Computed values

We ran r²SCAN on HSE06 geometries on the Nb-Sc pair (Nb(Hf)–Sc(Hf)) in m-HfO2 (charge -1, spin 1/2, about C1 symmetry, nucleus: Hf with 7 O at 2.05 to 2.26 Å, 3.29 Å from the atom with the most spin) (remark: hardly checked against measurements for such a metal; the isotropic part lacks core polarization) and found that its A_iso(¹⁷⁷Hf) is 7.30 MHz and its ¹⁷⁷Hf dipolar HFC A_dip (A∥ = A_iso + 2A_dip) is 0.26 MHz.